Calculated properties

compound & case & method & remark & thermochemical threshold energy at 0 K [eV] \\
\hline
gas-phase dissociative ionization e⁻ + iPr-fmd → CH3CHNCHNCH(CH3)2 + CH3⁺ + 2 e⁻ & parent molecule: the neutral radical of the N,N'-diisopropylformamidinato ligand & CCSD(T)//ωB97X-D3(BJ) & not checked against measurements & 10.86 \\